ScAsS [P4/nmm], neutral Sc vacancy, 48-atom cell, from the pure elements
functional: SevenNet-0 (machine-learned potential)
E_f: 4.34 eV

Hf₄Ti₂Al₃C₃ [C2/c, #15], neutral antisite aluminum on the titanium sublattice, 24 atoms per supercell, pure elements as reference
functional: DFT (LDA)
remark: doubtful: it includes the strain energy of another functional's geometry
E_f: 2.15 eV

NiAg3In6 [P3m1], neutral Ag vacancy (site 3 of 3), 30-atom cell, from the pure elements
functional: WC
remark: doubtful: it includes the strain energy of another functional's geometry
E_f: 0.00 eV

InGa₃As₂Sb₂ [Cmm2, #35], neutral antisite arsenic on the antimony sublattice, 32 atoms per supercell, pure elements as reference
functional: r2SCAN+rVV10
E_f: -0.46 eV

HfRu2FeC [P4/mmm], neutral Fe vacancy, 30-atom cell, from the pure elements
functional: hybrid DFT (HSE06)
remark: doubtful: it includes the strain energy of another functional's geometry
E_f: -4.32 eV

In₃GaAs₃Sb [Pmm2, #25], neutral antimony vacancy defect, 32 atoms per supercell, pure elements as reference
functional: BLYP
remark: doubtful: it includes the strain energy of another functional's geometry
E_f: 0.77 eV

Lu2ZnO4 [C2/m], neutral O vacancy (site 3 of 4), 28-atom cell, from the pure elements
functional: hybrid DFT (HSE06)
E_f: 4.55 eV

ZrCd [P4/nmm], neutral Cd-on-Zr antisite, 36-atom cell, Cd-rich
functional: MS-B86bl
remark: doubtful: it includes the strain energy of another functional's geometry
E_f: 0.01 eV